Simulation summary

V2Ag2C (P-3m1, #164) by DFT (r2SCAN) => ρ 8.10 g cm⁻³, signed distance to the hull of all other phases (positive above) 125 meV atom⁻¹, E_coh 4.74 eV per atom, electronic DOS g(EF) 0.59 per eV per atom